crystal; symmetry; case; theory; frequency below which phonons contribute 50% of κL [cm⁻¹]; frequency below which phonons contribute 90% of κL [cm⁻¹]
Co1 Ge1 O6 Te1; P-31c, no. 163; absolute temperature 300 K; r2SCAN+U; 79; 213
Cu1 Mg1 Se4 Zn2; I-42m, no. 121; absolute temperature 300 K; DFT (r2SCAN); 36; 82
Ba2 Fe1 O4; P21/c, no. 14; absolute temperature 300 K; r2SCAN+U; 38; 285
Cs2 Na1 P2 Sc1; Ibam, no. 72; absolute temperature 600 K; r2SCAN+rVV10; 40; 169
Se4 Sr1 Y2; Cmcm, no. 63; absolute temperature 600 K; r2SCAN+rVV10; 54; 165
Ge2V2O7; C2/c; at 300 K; r2SCAN+U; 49; 195
F6 Ni2 Sr1; P-31m, no. 162; absolute temperature 300 K; r2SCAN+U; 57; 138
AlGeSe3; P-31m; at 600 K; r2SCAN+rVV10; 46; 88
B2 Cr1 O6 Y1; R-3, no. 148; absolute temperature 600 K; r2SCAN+U; 84; 267
S4 Sr1 Tb2; Pnma, no. 62; absolute temperature 600 K; DFT (r2SCAN); 41; 106
Cu3 S2 Te2 V1; Cmm2, no. 35; absolute temperature 600 K; DFT (r2SCAN); 38; 64
r-BS; R-3m; at 300 K; r2SCAN+rVV10; 152; 278
Sm2ZrS5; Pnma; at 300 K; DFT (r2SCAN); 46; 121
Ba1 O5 Ti2; Pnma, no. 62; absolute temperature 600 K; DFT (r2SCAN); 61; 438
Au2 In1 Te3; Cc, no. 9; absolute temperature 300 K; r2SCAN+rVV10; 15; 48
Pd1 Ta1; P4/nmm, no. 129; absolute temperature 300 K; DFT (r2SCAN); 100; 154
Au1 S6 Y3; P-1, no. 2; absolute temperature 600 K; DFT (r2SCAN); 41; 118
ScAlO3 perovskite; Pnma; at 600 K; DFT (r2SCAN); 114; 427
Ba2 Cl1 Cs1 S4 Sn1; I4/mcm, no. 140; absolute temperature 600 K; r2SCAN+rVV10; 35; 96
α-AlF3; R-3c; at 300 K; DFT (r2SCAN); 162; 407
Ca1 N4 Zn1 Zr2; Cmcm, no. 63; absolute temperature 300 K; DFT (r2SCAN); 106; 341
Bi1 Ni1 O6 Sr2; I4/m, no. 87; absolute temperature 300 K; r2SCAN+U; 64; 286
ordered CuIn0.5Al0.5Te2; I-42m, no. 121; absolute temperature 600 K; r2SCAN+rVV10; 29; 69
orthorhombic Cu2ZnSiSe4; -; absolute temperature 300 K; DFT (r2SCAN); 32; 61